First-principles data

Compound & Symmetry & System & Method & Remark & Result \\
\hline
orthorhombic MgGeN2 & Pna21 & -1.5% uniaxial strain along [001] & SevenNet-l3i5 (machine-learned potential) & - & strain energy 1.952 meV/atom; σ (uniaxial, tension positive) -3.408 GPa \\
hafnium zirconium oxide (HfZr₃O₈) & Pmm2, No. 25 & +0.5% biaxial strain in the (010) plane & DFT-PBE & - & strain energy 0.420 meV/atom; avg. in-plane stress (+ = tension) 1.164 GPa \\
Pd₂TeSeS₂ & Pc, No. 7 & +1.2% uniaxial strain along [001] & DFT-PBEsol & doubtful: it relaxed to a cell whose proportions differ from the given one's by over 8% & strain energy 0.119 meV/atom; σ (uniaxial, tension positive) 0.130 GPa \\
In3GaN4 & Cm & +1.2% biaxial strain in the (001) plane & DFT-PBE & - & strain energy 2.853 meV/atom; avg. in-plane stress (+ = tension) 2.511 GPa \\
Fe & Fm-3m & +4.5% biaxial strain in the (110) plane & MACE-MPA-0 (machine-learned potential) & - & strain energy 6.296 meV/atom; avg. in-plane stress (+ = tension) 1.253 GPa \\
CoPt₃Cu₃ intermetallic & Imm2, No. 44 & +0.75% biaxial strain in the (001) plane & EAM (force field) & - & strain energy 1.184 meV/atom; avg. in-plane stress (+ = tension) 1.959 GPa \\
rhombohedral KNbO3 & R3m & +2% uniaxial strain along [0001], other dimensions held & PET-MAD-S 1.6 (machine-learned potential) & - & strain energy 3.314 meV/atom; σ (uniaxial, tension positive) 3.921 GPa \\
TiWSi4 & Amm2 & -3.6% uniaxial strain along [001] & MACE-MPA-0 (machine-learned potential) & doubtful: it relaxed to a cell whose proportions differ from the given one's by over 8% & strain energy 7.236 meV/atom; σ (uniaxial, tension positive) -4.998 GPa \\
high quartz (SiO₂) & - & +3% uniaxial strain along [0001], other dimensions held & non-SCC DFTB (tight binding) & - & strain energy 7.645 meV/atom; σ (uniaxial, tension positive) 6.206 GPa \\
rock-salt ScN & Fm-3m & +2% biaxial strain in the (001) plane & DFT-PBEsol & - & strain energy 12.31 meV/atom; avg. in-plane stress (+ = tension) 8.396 GPa \\
cesium lead tin iodide (Cs₂PbSnI₆) & P4/m, No. 83 & -2.4% biaxial strain in the (001) plane & DFT-PBEsol & - & strain energy 6.166 meV/atom; avg. in-plane stress (+ = tension) -0.925 GPa \\
In₂AsN & P-4m2, No. 115 & -2% biaxial strain in the (001) plane & DFT (r2SCAN) & - & strain energy 5.788 meV/atom; avg. in-plane stress (+ = tension) -1.999 GPa \\
layered hexagonal AlN & P63/mmc & -1.2% uniaxial strain along [0001] & MACE-MPA-0+D3(BJ) (machine-learned potential) & - & strain energy 1.031 meV/atom; σ (uniaxial, tension positive) -2.886 GPa \\
Ga₃N₂Sb & P3m1, No. 156 & +0.75% biaxial strain in the (0001) plane & r2SCAN+rVV10 & - & strain energy 1.438 meV/atom; avg. in-plane stress (+ = tension) 2.002 GPa \\
tungsten molybdenum silicide (WMoSi₄) & P2, No. 3 & -1.6% biaxial strain in the (001) plane & PET-OMAD-S (machine-learned potential) & - & strain energy 10.08 meV/atom; avg. in-plane stress (+ = tension) -7.801 GPa \\
copper indium aluminum selenide (Cu₂InAlSe₄) & P-3m1, No. 164 & +0.75% uniaxial strain along [11-20] & PET-MAD-S 1.6 (machine-learned potential) & - & strain energy 0.246 meV/atom; σ (uniaxial, tension positive) 0.436 GPa \\
Zr₃CN₂ & C2/m, No. 12 & +2% uniaxial strain along [100] & SevenNet-l3i5 (machine-learned potential) & - & strain energy 4.639 meV/atom; σ (uniaxial, tension positive) 5.835 GPa \\
ZrSeTe & - & isolated sheet, +1% biaxial strain in its plane & MS2 & - & strain energy 0.723 meV/atom; mean in-plane 2D stress (positive = tensile) 0.591 N/m \\
α-GaAsO₄ & - & +2% biaxial strain in the (0001) plane & SevenNet-l3i5 (machine-learned potential) & - & strain energy 2.029 meV/atom; avg. in-plane stress (+ = tension) 1.083 GPa \\
In3GaSbAs3 & Pm & -1.5% biaxial strain in the (001) plane & WC & - & strain energy 4.590 meV/atom; avg. in-plane stress (+ = tension) -1.591 GPa \\
Fe₂CoNi intermetallic & Pmmm, No. 47 & -1% biaxial strain in the (001) plane & PET-OMat-S (machine-learned potential) & - & strain energy 3.037 meV/atom; avg. in-plane stress (+ = tension) -4.761 GPa \\
indium gallium aluminum phosphide (In₂GaAl₃P₆) & Cm, No. 8 & +2% uniaxial strain along [010], other dimensions held & GFN1-xTB (tight binding) & - & strain energy 3.273 meV/atom; σ (uniaxial, tension positive) 2.229 GPa \\
barium calcium titanium oxide (BaCaTi₂O₆) & P4/mmm, No. 123 & +1.8% shear strain between [110] and [001] & r2SCAN+D3(BJ)-ATM & - & strain energy 1.156 meV/atom; shearing stress (τ) 1.768 GPa \\
Mg₂Zn₂Si₄P₃N₅ & P1, No. 1 & -2% uniaxial strain along [100] & PET-OMat-S (machine-learned potential) & - & strain energy 4.200 meV/atom; σ (uniaxial, tension positive) -4.776 GPa \\